Computed values

formula  symmetry  case  theory  result
Hf3ZrPd4Ge4  Cm  +1% uniaxial strain along [100]  DFT-r2SCAN  largest Hf–ligand distance in the first coordination shell 3.351 Å; mean lateral strain ε_lat -0.248 %
HfRh5  Cmmm, no. 65  under 6 GPa pressure  DFT-r2SCAN  largest Hf–ligand distance in the first coordination shell 2.767 Å; relative change in volume ΔV/V0 -2.243 %